Calculated properties

| Crystal | Space group | Theory | Cell volume per atom [Å3/atom] |
|---|---|---|---|
| tetragonal TaWRe | I4mm | DFT-r2SCAN | 16.1 |
| monoclinic Y$_2$RuO$_6$ | C2/c | DFT-r2SCAN | 12.7 |